Computed values

- TiSi2 on GaP(110): r2SCAN with HSE06 band edges (remark: this method failed a lab check: a barrier's change between two contacts on one III–V crystal; this method failed a lab check: a barrier's change between two nitrides or other such compounds on Si or Ge) electron barrier height 1.03 eV, hole barrier height 1.20 eV
- Au(001)/bixbyite-type Sc₂O₃(110): r2SCAN+rVV10 with HSE06 band edges electron barrier height 3.09 eV
- Os on GaP(001): r2SCAN with HSE06 band edges (remark: this method failed a lab check: a barrier's change between two contacts on one III–V crystal; this method failed a lab check: a barrier's change between two nitrides or other such compounds on Si or Ge) electron barrier height 0.99 eV, hole barrier height 1.24 eV
- In on 6H-SiC(000-1): r2SCAN with HSE06 band edges (remark: this method failed its lab check) electron barrier height 2.35 eV, hole barrier height 0.56 eV; vs observed: In on SiC (6H): Schottky barrier for electrons = 0.84 eV (300 K, n-type, I-V)
- WB on β-Ga₂O₃(001): r2SCAN with HSE06 band edges (remark: this method failed its lab check) electron barrier height 1.19 eV, hole barrier height 2.99 eV
- LaCu₂ on ZnO(10-10): r2SCAN with HSE06 band edges (remark: this method failed its lab check) electron barrier height -0.44 eV, hole barrier height 2.94 eV
- Au on diamond(110): r2SCAN with HSE06 band edges (remark: this method failed its lab check) electron barrier height 3.71 eV, hole barrier height 1.58 eV; vs observed: Au on C (diamond): Schottky barrier for holes = 1.71 eV (300 K)
- Ni₃B on 3C-SiC(110): r2SCAN with HSE06 band edges (remark: this method failed its lab check) electron barrier height 0.54 eV, hole barrier height 1.68 eV
- Rh(111)–monolayer WS₂ interface: r2SCAN+rVV10 with HSE06 band edges (remark: this method failed a lab check: a barrier's change between two contacts, against spectra) electron barrier height 0.949 eV, hole barrier height 1.118 eV
- Pt₂Sn₃ on GaN(000-1): r2SCAN with HSE06 band edges (remark: this method failed its lab check) electron barrier height 1.81 eV, hole barrier height 1.35 eV
- Hf₅Sn₃ on 4H-SiC(0001): r2SCAN with HSE06 band edges (remark: this method failed its lab check) electron barrier height 0.98 eV, hole barrier height 2.16 eV
- CuAu(101)/β-NaFeO2-type MgSiN₂(100): r2SCAN+rVV10 with HSE06 band edges electron barrier height 3.53 eV
- P63/mmc C(0001) on P3121 AlPO4(0001): r2SCAN+rVV10 with HSE06 band edges (remark: this method failed a lab check: a barrier's change between two metals on one substrate) electron barrier height 1.19 eV, hole barrier height 6.65 eV
- ZrAg on ZnO(10-10): r2SCAN with HSE06 band edges (remark: this method failed its lab check) electron barrier height -0.26 eV, hole barrier height 2.75 eV
- tetragonal Si₃Ge(112) [diamond structure (110)] contacted by trigonal Ta₂C(01-11): r2SCAN+rVV10 with HSE06 band edges (remark: this method failed a lab check: a barrier's change between two metals on one substrate) electron barrier height 0.37 eV, hole barrier height 0.46 eV
- orthorhombic FeP₂(101) contacted by cubic PdCu₃(100): r2SCAN+rVV10 with HSE06 band edges (remark: this method failed a lab check: a barrier's change between two metals on one substrate) electron barrier height 0.88 eV, hole barrier height 0.73 eV
- rhombohedral CuGaO₂(01-12) contacted by cubic Ni₃Si(110): r2SCAN+rVV10 with HSE06 band edges (remark: this method failed a lab check: a barrier's change between two metals on one substrate) electron barrier height 0.86 eV, hole barrier height 1.58 eV
- Ta on InGaAs₂(001): r2SCAN with HSE06 band edges (remark: this method failed a lab check: a barrier's change between two contacts on one III–V crystal; this method failed a lab check: a barrier's change between two nitrides or other such compounds on Si or Ge) electron barrier height -0.03 eV, hole barrier height 0.55 eV
- rhombohedral B(11-20) contacted by monoclinic ZrTe₃(001): r2SCAN+rVV10 with HSE06 band edges (remark: this method failed a lab check: a barrier's change between two metals on one substrate) electron barrier height 2.12 eV, hole barrier height -0.06 eV
- cubic Si(111) contacted by hexagonal TiSe(10-10): r2SCAN+rVV10 with HSE06 band edges (remark: this method failed a lab check: a barrier's change between two metals on one substrate) electron barrier height 0.62 eV, hole barrier height 0.50 eV
- Na(110)/ZrO₂(001) (tetragonal zirconia type): r2SCAN+rVV10 with HSE06 band edges electron barrier height 0.57 eV
- orthorhombic ZnSiN₂(100) contacted by hexagonal Mg(10-10): r2SCAN+rVV10 with HSE06 band edges (remark: this method failed a lab check: a barrier's change between two metals on one substrate) electron barrier height 2.45 eV, hole barrier height 2.43 eV
- cubic SrPo(100) contacted by tetragonal HfH₂(112): r2SCAN+rVV10 with HSE06 band edges (remark: this method failed a lab check: a barrier's change between two metals on one substrate) electron barrier height 0.21 eV, hole barrier height 1.28 eV
- Fe(110)/wurtzite-type GaN(11−20): r2SCAN+rVV10 with HSE06 band edges electron barrier height 1.02 eV; vs observed: Fe on GaN: Schottky barrier for electrons = 0.85 eV (n-type, chemically cleaned, air-exposed, I-V)